Task: estimate the HSE06 result for Cd2MgZnTe4 (P-42m, #111) (remark: doubtful: it includes the strain energy of another functional's geometry).
Answer: ΔE_mix vs. P-4m2 CdZnTe2 and P-4m2 CdMgTe2 2.145 meV/atom